Computed values

formula & space group & system & method & calculated energy gap [eV] \\
\hline
W2SeTe3 & No. 156 & -1.6% (0001) biaxial strain & LDA (VWN) & 0.64 \\
L10 FePd & - & (110)-layered antiferromagnetic order & PBEsol & 0.00 \\